Computed values

With vdW-DF-cx, we obtain for Mg2RuSn in P63/mmc a calculated VBM–CBM gap of 0.00 eV.
With HSE06, we obtain for W2GaSi3 in P4mm a calculated VBM–CBM gap of 0.00 eV.
Calculations on Te2SeSO8 in Cm ((010)-plane biaxial strain: +3%) with DD-r2SCANH yield a calculated VBM–CBM gap of 5.25 eV.
Calculations on Pb4SSe2Te in R3m with r2SCAN+SOC (remark: doubtful: the gap is so narrow that the bands may be crossed or inverted) yield a calculated VBM–CBM gap of 0.13 eV.